Calculated properties

When ScV3O9 (C2/c) is calculated with HSE06, the net spin moment is 0.00 Bohr magnetons per atom.
We ran r2SCAN on the FeIrO4 (110) surface (I4_1md) and found that its specific surface energy is 1.61 J/m².